Simulation summary

Cs1 F5 Mn1 Rb1 (Pmmm) by HSE06 => theoretical E$_g$ 3.12 eV
RuAg3Co2 (P3m1) by r2SCAN => density 10.22 g/cm3, mean nearest-neighbour distance 2.601 Å, cell parameter a 2.752 Å, lattice parameter c 13.44 Å, average Ag-site bond length (12 nearest neighbors) 2.828 Å
AgCu4CoSn2 (Pmm2), -2% biaxial strain in the (010) plane by optPBE-vdW => ⟨σ$_∥$⟩ (tension positive) -2.756 GPa
Al1 As2 Ti5 Zr1 (Amm2) by vdW-DF-C09 (remark: doubtful: it includes the strain energy of another functional's geometry) => ΔH$_f$ -0.60 eV atom⁻¹
B5 In1 P3 Sb3 (P3m1) by PET-OMat-S (machine-learned potential) => ΔH$_f$ 0.13 eV atom⁻¹
Be1 Cd7 S6 Se2 (P3m1), +1% biaxial strain in the (11-20) plane by HSE06 => cell parameter a 4.140 Å, lattice parameter c 27.41 Å, density 4.729 g/cm3, mean nearest-neighbour distance 2.491 Å, minimum first-shell distance around Cd 2.541 Å, longest Cd–X distance (X = first-shell neighbor) 2.661 Å
Be1 Mg4 Se5 (I-4) by TASK => average electron effective mass 0.40 m0
MoTlOF2 (P4/mmm) by SevenNet-l3i5 (machine-learned potential) => incompressibility 112 GPa
Cu1 In1 O6 Si2 (R3), +1% biaxial strain in the (0001) plane, other dimensions held by HSE06 => mean nearest-neighbour distance 1.839 Å, minimum first-shell distance around Si 1.779 Å, longest Si–X distance (X = first-shell neighbor) 1.830 Å
Ca2 Sb2 Zn1 (C2/m) by LDA => electronic DOS in a window of about ±0.2 eV centered on the Fermi energy 0.167 states/eV per atom
Ga1 La1 Sn1 (P6/mmm) by AM05 => ΔH$_f$ -0.57 eV atom⁻¹
Cd3Zn2STe4 (Cm) by PBEsol => average electron effective mass 0.07 m0
Cd3Mg3S4Se2 (C2/m) by PBEsol+D3 => hole effective mass (harmonic mean over directions) 0.616 m0
Ag2 Hg7 (P-31m), on the lattice of Au7Ag2 by r2SCAN => mean nearest-neighbour distance 2.871 Å, average Hg-site bond length (12 nearest neighbors) 2.917 Å
As2 Ge1 Te4 (R3m), R3m order with 30% unlike pairs by r²SCAN+rVV10 => ΔH$_f$ 0.00 eV atom⁻¹
Ba4Bi2O (I4mm) by mBEEF => theoretical smallest direct gap 0.932 eV
Se4 Ti1 Zn2 (I-42m) by GW (G0W0@HSE06) => theoretical E$_g$ 2.28 eV
C2 La6 Sb1 Sn1 (Fm-3m) by r2SCAN => incompressibility 66 GPa
Mn4 W1 (I4/m) by MACE-MPA-0 (machine-learned potential) (remark: doubtful: it relaxed to a cell whose proportions differ from the given one's by over 8%) => C$_{44}$ 91.25 GPa, Poisson's ratio (Voigt–Reuss–Hill average) 0.309, isotropic aggregate V$_P$ 4.450 km/s, polycrystalline shear wave velocity 2.337 km/s, θ$_D$ from elastic constants 337.7 K
Al1 In1 N5 Sc3 (R3m), at 6 GPa by HSEsol => theoretical E$_g$ 1.89 eV
PdPtSe2O6 (P-1), -3% uniaxial strain along [001], other dimensions held by rSCAN => average electron effective mass 1.43 m0
Hg1 Li2 Se4 Si1 (Aem2) by PBEsol+D3(BJ) => average electron effective mass 0.22 m0
Ga2 Mn1 S4 (P-3m1) by HSE06 (remark: not the ground state) => magnetic moment per atom 0.71 Bohr magnetons per atom
B1 N3 Zr4 (Pm-3m), at 8 GPa by OFR2 => theoretical E$_g$ 0.00 eV